Computed values

- 3-atom Cu cluster on hydroxylated α-Al₂O₃(0001), with 15.3 bridging OH per nm², most stable configuration found, no reaction with the surface: PBEsol (remark: the same calculation in r2SCAN+rVV10 missed its lab check) binding energy per atom against isolated adatoms (positive if bound) 1.03 eV, energy per atom relative to the bulk metal 2.11 eV, binding energy per atom against free atoms (positive if bound) 1.97 eV
- unsupported (1̄01) nanosheet comprising 8 cationic layers of m-HfO₂ (P21/c), with 3 adsorbed H₂O per face in a 35 Å² surface unit cell: one-shot HSE06 on r2SCAN+rVV10 orbitals and geometries (remark: this method missed its lab check; sensitive to the arrangement of H; the k-mesh can miss a band edge) ionisation energy (from the bulk band edge, face with the higher vacuum level) 7.12 eV, ionisation energy (from the bulk band edge, face with the lower vacuum level) 7.05 eV